Computed values

ordered BaSi0.75Ge0.25N2 (P-4) by GGA-PBEsol (remark: doubtful: the cell and its end members may not have kept one structure) → mixing energy relative to BaSiN2 and BaGeN2 in the I-42d structure 10.70 meV per atom